Computed values

| compound | space group | system | functional | remark | result |
|---|---|---|---|---|---|
| MnGaSi | Pnma | - | DFT (PBEsol) | - | minimum optical phonon frequency ω$_{min}$ at the Γ point (imaginary modes negative) 139.1 cm⁻¹ |
| monoclinic HfLi$_2$K$_2$Se$_4$ | C2/m, no. 12 | - | AM05 | doubtful | m$_e$* 0.43 m0 |
| monoclinic Cu$_3$AsSe$_4$ | Pm, no. 6 | - | hybrid DFT (HSE06) | - | DOS near E$_F$ (about ±0.2 eV) 0.361 states/eV per atom |
| RhMn | Pm-3m | - | DFT (r2SCAN) | - | DOS near E$_F$ (about ±0.2 eV) 0.849 states/eV per atom; Fermi velocity averaged over the Fermi surface 3.979 10⁵ m/s; spin polarisation of the electronic states near the Fermi level 66.77 %; polycrystalline shear modulus in the Voigt-Reuss-Hill approximation 89.00 GPa; E$_{Hill}$ 229.6 GPa; elastic stiffness constant C$_{12}$ 135.2 GPa |
| tetragonal Co$_5$MnSb | P4/mmm, no. 123 | - | hybrid DFT (HSE06) | - | net spin moment 1.78 μB per atom |
| orthorhombic Co$_6$TiSi$_5$ | Cmmm, no. 65 | pressure: 1.5 GPa | DFT (PBEsol) | - | DOS near E$_F$ (about ±0.4 eV) 0.758 states/eV per atom; maximum atom-resolved spin moment 0.000 Bohr magnetons |
| monoclinic BiS$_2$ | C2/m, no. 12 | pressure: 4 GPa | hybrid DFT (HSE06) | - | a 15.62 Å; unit cell dimension b 3.941 Å; c-axis lattice parameter 11.00 Å; crystallographic density D$_x$ 6.806 g/cm³; avg. NN distance r$_{NN}$ 2.429 Å; shortest S nearest-neighbour distance 2.025 Å |
| orthorhombic Co$_2$B | Fddd, no. 70 | FM | DFT (PBEsol) | - | enthalpy of formation -0.31 eV/atom |
| orthorhombic PbSrCu$_2$Lu$_2$S$_6$ | Amm2, no. 38 | +0.75% uniaxial deformation along [100] | hybrid DFT (HSE06) | - | maximum first-shell bond length around strontium 3.085 Å; mean transverse normal strain -0.156 % |
| orthorhombic ordered In$_{0.6}$Ga$_{0.4}$As$_{0.6}$Sb$_{0.4}$ | Imm2, no. 44 | - | MACE-MPA-0 (machine-learned potential) | - | polycrystalline shear modulus in the Voigt-Reuss-Hill approximation 21.24 GPa; E$_{Hill}$ 55.57 GPa; Voigt-Reuss-Hill Poisson ratio ν$_{VRH}$ 0.308; empirically predicted hardness H$_V$ 3.207 GPa; polycrystalline P-wave velocity 3.795 km s⁻¹; polycrystalline shear wave velocity 1.998 km s⁻¹ |
| NbCuNi | Pma2 | - | TPSS | doubtful: it includes the strain energy of another functional's geometry | enthalpy of formation -0.04 eV/atom |
| trigonal W$_2$C | P$\bar{3}$1m, no. 162 | +0.8% uniaxial deformation along [0001] | DFT (r2SCAN) | - | mean transverse normal strain -0.281 % |